Simulation summary

| Crystal | System | Method | Remark | Segregation energy from an interstitial site in bulk RuAl (negative if bound) (most stable site) [eV] |
|---|---|---|---|---|
| RuAl (CsCl prototype), Σ5 (310)[001] symmetric tilt grain boundary, interstitial H | one solute atom per 0.84 nm² | RPBE | not checked against measurements | -0.45 |